- CrMnAs (P4/nmm): hybrid DFT (HSE06) density of states within about 0.4 eV of the Fermi level 0.238 states/eV per atom, largest spin moment on one atom 3.957 μB [experiment: CrMnAs (Cu2Sb type, P4/nmm): ordered moment 3.14 μB (for Mn, M(II) site, mainly Mn)]
- SrNi12B6 (strontium nickel boride) (R-3m), Au_Ni (3-fold site), Au doping level: 4.17%: BEEF-vdW density of states within about 0.4 eV of the Fermi level 0.506 states/eV per atom
- Nb3B4 (niobium boride) (C2/m), Na_Nb (12-fold site), 1 of 15 replaced: DFT (r2SCAN) density of states within about 0.4 eV of the Fermi level 0.215 states/eV per atom
- LaIr2GeP (P4/nmm), neutral P_Ir (4-fold site), 30-atom host supercell: DFT (PBEsol) density of states within about 0.4 eV of the Fermi level 0.464 states/eV per atom
- ZrTiTa2Si8 (Amm2), neutral Si-on-Ta antisite, 36-atom cell: OFR2 density of states within about 0.4 eV of the Fermi level 0.373 states/eV per atom
- WTiMo2S8 (tungsten titanium molybdenum sulfide) (Imm2), neutral W_Mo, 24-atom host supercell: r²SCAN+rVV10 density of states within about 0.4 eV of the Fermi level 0.252 states/eV per atom
- Hf5Fe2Au (I4/mcm), neutral Fe vacancy, 32-atom cell: DFT (LDA) density of states within about 0.4 eV of the Fermi level 0.969 states/eV per atom
- Mg3PtPd2Zn3 intermetallic (P-62m), neutral V_Mg, 27-atom host supercell: DFT (PBEsol) density of states within about 0.4 eV of the Fermi level 0.342 states/eV per atom
- MnFe2Si (manganese iron silicide) (Fm-3m), Pb_Si, 1 of 8 replaced: DFT (LDA) density of states within about 0.4 eV of the Fermi level 0.947 states/eV per atom, spin polarisation near the Fermi level 66.51 %, net spin moment of the cell 23.98 μB, largest spin moment on one atom 2.603 μB
- Sc12ZrAl3 intermetallic (P4/mmm), neutral Al_i, 32-atom host supercell: DFT (PBEsol) density of states within about 0.4 eV of the Fermi level 1.200 states/eV per atom
- Ba2Pd4Zn3Ga intermetallic (P-4m2), neutral Zn_Pd (site 3 of 3), 30-atom host supercell: hybrid DFT (HSE06) density of states within about 0.4 eV of the Fermi level 0.392 states/eV per atom
- WPd2 intermetallic (I4/mmm): DFT (PBEsol) density of states within about 0.4 eV of the Fermi level 0.673 states/eV per atom
- TaWSi (Pnma): v2-sregTM density of states within about 0.4 eV of the Fermi level 0.592 states/eV per atom
- CuRhCo12Pd2 (Imm2): DFT (r2SCAN) density of states within about 0.4 eV of the Fermi level 0.635 states/eV per atom, spin polarisation near the Fermi level -60.75 %, largest spin moment on one atom 2.054 μB
- YNiO3 (Pnma): r²SCAN+rVV10 density of states within about 0.4 eV of the Fermi level 0.122 states/eV per atom, spin polarisation near the Fermi level 98.72 %, largest spin moment on one atom 0.961 μB [experiment: YNiO3 (monoclinic perovskite, P21/c): ordered moment 0.7 μB (for Ni, Ni4+ site of charge-disproportionated structure)]
- V3Te2 (vanadium telluride) (I4/mmm): HSE06+D3(BJ) density of states within about 0.4 eV of the Fermi level 0.514 states/eV per atom
- Hf3Rh2In3 (P31m), neutral In vacancy, 48-atom cell: DFT (r2SCAN) density of states within about 0.4 eV of the Fermi level 0.451 states/eV per atom
- Hf5Mo5Ge6 (P321), neutral Hf vacancy (15-fold site), 32-atom cell: DFT (LDA) density of states within about 0.4 eV of the Fermi level 0.637 states/eV per atom
- Hf3NbS8 (hafnium niobium sulfide) (P-3m1), P_S (site 3 of 4), 1 of 24 replaced: r²SCAN+D3(BJ) density of states within about 0.4 eV of the Fermi level 0.320 states/eV per atom
- Ba6RhSb2 (barium rhodium antimonide) (P31m), neutral H_i, 27-atom host supercell: hybrid DFT (HSE06) density of states within about 0.4 eV of the Fermi level 0.675 states/eV per atom
- anti-CdI2-type Ti2O (P-3m1), Au substituting for Ti, 12.5% Au: DFT (r2SCAN) density of states within about 0.4 eV of the Fermi level 0.586 states/eV per atom
- D0c Pt3Al, Ni_Al, Ni doping level: 25%: hybrid DFT (HSE06) density of states within about 0.4 eV of the Fermi level 0.599 states/eV per atom, spin polarisation near the Fermi level -8.81 %, net spin moment of the cell 1.45 μB, largest spin moment on one atom 1.074 μB
- V5Se4 (vanadium selenide) (I4/m), Ru_V (12-fold site), 1 of 15 replaced: DFT (PBEsol) density of states within about 0.4 eV of the Fermi level 0.807 states/eV per atom
- Cu2ZnAlSe4 (copper zinc aluminum selenide) (I-42m), Ga_Al, 1 of 4 replaced: SCAN+rVV10 density of states within about 0.4 eV of the Fermi level 0.489 states/eV per atom